When thermal ALD of Rh on Rh(111) from Rh(Me-amd)(CO)2, then AlH3(N(CH3)3) (doses: 10 Pa for 2 s then 100 Pa for 10 s, with 5 s purges, Me-amd: N,N'-dimethylacetamidinate) is calculated with a mean-field microkinetic model on optB88-vdW//rev-vdW-DF2 (worse than guessing on published processes) (remark: this model missed its lab check; the model has no sink for the precursor's carbon, so any that stays limits growth; the cycles deposit an excess of the co-reactant's metal, with solid AlN favoured; the co-reactant alone keeps depositing its own metal), the net Rh growth per cycle (200 °C) is 0.062 atoms/nm².